DFT results

| formula | case | method | remark | result |
|---|---|---|---|---|
| 3-hexyne adsorbed on Si(100)-(2×1), with one Cl on each dimer atom | coverage 0.85 per nm², intact | rev-vdW-DF2//r²SCAN+rVV10 | not checked against measurements; at best metastable, as a reacted form is lower in r2SCAN+rVV10 | adsorption energy (negative if bound) -0.38 eV |
| NH adsorbed on fluorinated monoclinic HfO2(-111), with 18.3 F per nm² | coverage 0.76 per nm², intact | rev-vdW-DF2//r²SCAN+rVV10 | not checked against measurements; the surface is metastable, as it has a lower form; a bond of the surface opens | adsorption energy (negative if bound) -1.89 eV |
| MgCp2 adsorbed on amorphous Al2O3 with 7.2 OH per nm² | not dissociated, surface concentration 0.90E14 cm-2 | rev-vdW-DF2//r²SCAN+rVV10 | not checked against measurements; partly dissociated, with a bond stretched by over 18%; one small patch, and a learned potential made the glass; the surface is metastable, as it has a lower form; a bond of the surface opens | adsorption energy (negative if bound) -1.62 eV |
| NiCp2 adsorbed on Ni(111) | - | r²SCAN+rVV10//rev-vdW-DF2 | the same calculation in rev-vdW-DF2 missed its lab check | adsorption energy (negative if bound) -1.64 eV; formation energy (against Ni(s), CH4(g) and H2(g)) 12.43 eV |